Calculated properties

| formula | space group | system | theory | nearest Cl–Ti separation [angstrom] | nearest Cl–Al separation [angstrom] | d(Cl–V_N) with the vacancy at the nearest ideal N site [angstrom] | Cl jump distance [angstrom] |
|---|---|---|---|---|---|---|---|
| AlTi2N | P6_3/mmc | interstitial chlorine (Cl_i) diffusion, at the highest saddle for 3D diffusion, Cl coordinated by 3 Ti and 3 Al, host N displaced off lattice sites | r2SCAN meta-GGA | 2.12 | 2.65 | 1.62 | 2.29 |